First-principles data

formula & system & functional & density of states within about 0.2 eV of the Fermi energy [states/eV per atom] \\
\hline
Ti$_{2}$Te$_{3}$S & two-dimensional (2D) nanosheet & DFT-PBEsol & 0.649 \\